Calculated properties

intermetallic Ni₃Cu₃Sn₂ (space group #38), (001) in-plane biaxial strain of -3% by PET-OMat-S (machine-learned potential) -> volume 13 Å³/atom